Calculated properties

Formula & System & Theory & Remark & Smallest bonded Ti–I distance [Å] & Ti-I bond length (max) [Å] & Shortest Ti–N bond length to the surface [Å] & Longest adsorbate–surface Ti–N bond [Å] & z − z(top heavy atom of the adsorbate-free surface) [Å] \\
\hline
TiN(111), with a full layer of NH in the places of the next N & Ti atom (in I3Ti; bonded to 3 I, and to 3 N of the surface) of the adsorbed product of the step N-H* + TiI4 → N-TiI3* + HI, coverage 1.08 per nm² & r2SCAN+rVV10 & an idealized termination; the product may have lower forms & 2.75 & 2.97 & 1.91 & 2.16 & 1.3 \\